First-principles data

Compound	Case	Method	e²qQ/h for ⁶⁹Ga [MHz]	net unpaired spin inside the atomic Voronoi polyhedron [electrons]
GaN	defect pair of an O dopant on a N site and a Fe dopant on a Ga site (ON–FeGa), charge +1, spin 5/2, about Cs symmetry, nucleus: Ga with 4 N at 1.94 to 1.96 Å, 3.17 Å from the atom with the most spin, mean of 2 alike	DD-PBE0 on HSE06 geometries	6.06	0.010
monoclinic Ga₂O₃	defect pair of a N dopant on an O site and a Ge dopant on a Ga site (NO–GeGa), charge +1, spin 1/2, on the Ga site with 4 O at a mean 1.84 Å and the O site with 3 Ga at a mean 1.87 Å, about C1 symmetry, nucleus: Ga with 3 O at 1.83 to 1.86 Å and 1 N at 1.91 Å, 1.91 Å from the atom with the most spin	r²SCAN on HSE06 geometries	16.5	-0.005